{"formula": "methylated amorphous SiO2 with 2.8 Si-CH3/nm² and 1.4 OH/nm² (model of SiOCH)", "case": "reaction Ru(tmm)(CO)3 → Ru(tmm)(CO)2* + CO (Ru(tmm)(CO)3 = tricarbonyl(trimethylenemethane)ruthenium) at a full inhibitor layer of (dimethylamino)dimethyl(3,3,3-trifluoropropyl)silane (bound by SiMe2(C2H4CF3)(NMe2) + H* → SiC5H10F3* + C2H7N; 0.7 per nm²), 1.45 nm² slab cell, gas phase at 10 Pa", "xc": "transition-state theory on ωB97M-V//r2SCAN+rVV10", "remark": "not checked against measurements; one patch of a glass that a learned potential made; the slab may have a lower form; with estimated vibrations", "log₁₀ of the net reaction rate per surface site (s⁻¹) at 150 °C, side reactions ignored": -13.9, "log₁₀ of the net reaction rate per surface site (s⁻¹) at 250 °C, side reactions ignored": -11.4, "log₁₀ of the net reaction rate per surface site (s⁻¹) at 350 °C, side reactions ignored": -9.6}